rhombohedral lanthanum lutetium nitride LaLuN2 [R-3m, no. 166] / HSE06 / computed band gap: 0.8 eV
rhombohedral strontium gallium zirconium nitride SrGaZrN3 [R3m, no. 160] / r2SCAN+rVV10 / volume: 14 Å³ per atom